Simulation summary

hexagonal TiCoB [No. 189], NM calculation by r²SCAN => mean atomic volume 10 Å3/atom
cubic Mg2Zr6CN7 [No. 225] by r2SCAN, for the best-conducting or the mean polarisation => energy of the first plasmon for the polarisation of highest conductivity or averaged over polarisations 2.17 eV
rhombohedral Ba3La2Ge2Se4 [No. 166] by r2SCAN+rVV10 => density 5.61 g cm⁻³, decomposition energy (negative if stable) 27 meV/atom, cohesive energy 5.02 eV/atom, N(EF) 0.24 per eV per atom
monoclinic Sr3Ga2P4 [No. 15] by r²SCAN => density 3.89 g cm⁻³, decomposition energy (negative if stable) -13 meV/atom, cohesive energy 3.79 eV/atom [experiment: density = 3.931 g/cm³ (monoclinic, single crystal, 200 K, X-ray density)]
KTaSe3 [P63/mmc] by r2SCAN with spin-orbit coupling => signed inversion gap at the r2SCAN level (positive if normal, negative if inverted) -0.60 eV
tetragonal Sc4O5 [No. 87] by r²SCAN => 300 K resistivity of 8-nm-wide square nanowires calculated with the r²SCAN functional 30.2 μΩ·cm
rhombohedral SrCdO2 [No. 166] by HSE (remark: or more) => minimum vertical separation between the two lowest conduction bands near the CBM (HSE06) 3 eV
monoclinic HfSeS2 [No. 11] by r2SCAN+rVV10 => density 6.29 g cm⁻³, decomposition energy (negative if stable) 17 meV/atom, cohesive energy 5.22 eV/atom